Simulation summary

r²SCAN predicts that B2 HfRh has a bulk modulus of 190 GPa.